Quantum ESPRESSO (PBE, unrelaxed) gives the NiSi2 (C1) structure at a richness in silicon of 0.7 a proportion of the predominant facets of 70.0 %, a Φ_avg of 4.63 eV and a spread in work function of 187 meV.
PBE surface energies in the Wulff construction gives the ZrC (B1) structure at a richness in carbon of 0 a proportion of the predominant facets of 51.9 %.